{"formula": "tetragonal lanthanum ruthenium aluminum oxide (La₂RuAlO₆)", "sg": "No. 123", "case": "at 3 GPa", "xc": "DFT (PBEsol)", "density of states within about 0.2 eV of the Fermi level [states/eV per atom]": 0.347}
{"formula": "Si2GeSn", "sg": "P3m1", "xc": "r2SCAN meta-GGA", "density of states within about 0.2 eV of the Fermi level [states/eV per atom]": 0.068}
{"formula": "hexagonal silver bismuth antimonide (Ag₄Bi₃Sb)", "sg": "No. 187", "xc": "DFT (PBE)", "density of states within about 0.2 eV of the Fermi level [states/eV per atom]": 0.444}
{"formula": "rhombohedral ordered MnS₀.₅Te₀.₅", "sg": "No. 160", "xc": "DFT (PBE)", "density of states within about 0.2 eV of the Fermi level [states/eV per atom]": 0.533, "mean Fermi velocity [10⁵ m/s]": 1.783, "spin polarisation near the Fermi level [%]": -48.77, "largest spin moment on one atom [μB]": 4.346}
{"formula": "hexagonal WC", "sg": "No. 187", "case": "-1% biaxial strain in the (0001) plane", "xc": "DFT (PBE)", "density of states within about 0.2 eV of the Fermi level [states/eV per atom]": 0.137, "energy relative to the unstrained cell [meV/atom]": 5.942, "mean in-plane stress, positive in tension [GPa]": -9.095}
{"formula": "tetragonal ordered Nb₀.₄Ta₀.₆", "sg": "No. 139", "xc": "DFT-LDA", "density of states within about 0.2 eV of the Fermi level [states/eV per atom]": 1.439}
{"formula": "rhombohedral Sb₂Ga₃P₅", "sg": "No. 160", "xc": "DFT (PBEsol)", "density of states within about 0.2 eV of the Fermi level [states/eV per atom]": 0.277}
{"formula": "tetragonal CaMnPb₂ intermetallic", "sg": "No. 139", "xc": "DFT (PBEsol)", "remark": "not the ground state", "density of states within about 0.2 eV of the Fermi level [states/eV per atom]": 0.784, "spin polarisation near the Fermi level [%]": -27.77, "largest spin moment on one atom [μB]": 3.847}
{"formula": "rhombohedral titanium tantalum niobium carbide (TiTa₃NbC₅)", "sg": "No. 160", "case": "+2.25% biaxial strain in the (10-10) plane", "xc": "DFT (PBEsol)", "density of states within about 0.2 eV of the Fermi level [states/eV per atom]": 0.321}
{"formula": "hexagonal titanium tungsten silicide (TiWSi)", "sg": "No. 189", "xc": "r2SCAN meta-GGA", "density of states within about 0.2 eV of the Fermi level [states/eV per atom]": 0.808}
{"formula": "trigonal bismuth tantalum carbide (BiTaC₂)", "sg": "No. 156", "xc": "DFT-LDA", "density of states within about 0.2 eV of the Fermi level [states/eV per atom]": 0.355}
{"formula": "rhombohedral ordered W₀.₅Mo₀.₅", "sg": "No. 166", "xc": "DFT (PBEsol)", "density of states within about 0.2 eV of the Fermi level [states/eV per atom]": 0.762, "mean Fermi velocity [10⁵ m/s]": 6.867, "energy relative to the Cmmm structure [meV/atom]": 400.2}
{"formula": "monoclinic Pt₂Pd₂GeSi₃", "sg": "No. 6", "case": "-0.75% uniaxial strain along [010]", "xc": "DFT (PBEsol)", "density of states within about 0.2 eV of the Fermi level [states/eV per atom]": 0.275, "energy relative to the unstrained cell [meV/atom]": 0.285, "uniaxial stress, positive in tension [GPa]": -0.639}
{"formula": "orthorhombic PtNi₃Ge₂Si₂", "sg": "No. 38", "xc": "r2SCAN+rVV10", "density of states within about 0.2 eV of the Fermi level [states/eV per atom]": 0.274}
{"formula": "orthorhombic hafnium zirconium titanium nitride (HfZrTi₂N₄)", "sg": "No. 47", "case": "-0.8% biaxial strain in the (010) plane", "xc": "DFT (PBEsol)", "density of states within about 0.2 eV of the Fermi level [states/eV per atom]": 0.383, "energy relative to the unstrained cell [meV/atom]": 2.975, "mean in-plane stress, positive in tension [GPa]": -5.843}
{"formula": "rhombohedral ordered Hf₀.₅Zr₀.₅C", "sg": "No. 166", "case": "+3% biaxial strain in the (0001) plane", "xc": "DFT (PBEsol)", "density of states within about 0.2 eV of the Fermi level [states/eV per atom]": 0.151}
{"formula": "orthorhombic indium antimonide (InSb)", "sg": "No. 59", "case": "+1% biaxial strain in the (100) plane", "xc": "DFT (PBE)", "density of states within about 0.2 eV of the Fermi level [states/eV per atom]": 0.644, "mean Fermi velocity [10⁵ m/s]": 7.862, "energy relative to the unstrained cell [meV/atom]": 1.083, "mean in-plane stress, positive in tension [GPa]": 0.436}
{"formula": "osbornite (TiN)", "case": "-3.6% uniaxial strain along [111]", "xc": "DFT (PBEsol)", "density of states within about 0.2 eV of the Fermi level [states/eV per atom]": 0.397, "mean Fermi velocity [10⁵ m/s]": 7.273, "energy relative to the unstrained cell [meV/atom]": 16.55, "uniaxial stress, positive in tension [GPa]": -15.38}
{"formula": "trigonal cobalt silver aluminum arsenide (Co₂Ag₂AlAs)", "sg": "No. 156", "case": "+4.5% uniaxial strain along [0001]", "xc": "rSCAN", "density of states within about 0.2 eV of the Fermi level [states/eV per atom]": 0.580, "spin polarisation near the Fermi level [%]": -36.68, "largest spin moment on one atom [μB]": 1.434}
{"formula": "tetragonal Hf₂PtZn intermetallic", "sg": "No. 99", "xc": "revPBE", "density of states within about 0.2 eV of the Fermi level [states/eV per atom]": 0.588, "mean Fermi velocity [10⁵ m/s]": 3.988}
{"formula": "tetragonal FePdCo₂ intermetallic", "sg": "No. 123", "xc": "DFT (PBEsol)", "density of states within about 0.2 eV of the Fermi level [states/eV per atom]": 0.900, "spin polarisation near the Fermi level [%]": -68.64, "largest spin moment on one atom [μB]": 2.764}
{"formula": "orthorhombic tantalum rhenium molybdenum phosphide (Ta₂ReMoP₄)", "sg": "No. 25", "xc": "r2SCAN meta-GGA", "density of states within about 0.2 eV of the Fermi level [states/eV per atom]": 0.484}
{"formula": "monoclinic Ba₂Ti₂N₃F₃", "sg": "No. 8", "case": "+2.4% biaxial strain in the (010) plane, other dimensions held", "xc": "DFT (PBE)", "density of states within about 0.2 eV of the Fermi level [states/eV per atom]": 0.247, "energy relative to the unstrained cell [meV/atom]": 7.163, "mean in-plane stress, positive in tension [GPa]": 3.065}
{"formula": "Ti2ZrMoC4", "sg": "C2/m", "case": "-1.5% biaxial strain in the (001) plane, other dimensions held", "xc": "DFT (PBEsol)", "density of states within about 0.2 eV of the Fermi level [states/eV per atom]": 0.337}